First-principles data

crystal & case & theory & normal stress σ at a strain of 0% [GPa] & normal stress σ at a strain of 3% [GPa] & normal stress σ at a strain of 6% [GPa] & normal stress σ at a strain of 9% [GPa] & normal stress σ at a strain of 12% [GPa] & normal stress σ at a strain of 15% [GPa] \\
\hline
Zn_Cu substitutional defect at the Σ5(210)[001] STGB in fcc Cu & one zinc atom for every 0.14 nm² of grain boundary, elongated normal to it at 0 K with transverse dimensions constrained, 30-site bicrystal of least width 3.6 Å, boundaries separated by 12 Å, strain based on the clean bicrystal's length, positive values tensile & PBEsol & -1.9 & 3.5 & 8.0 & 12.0 & 15.2 & 17.4 \\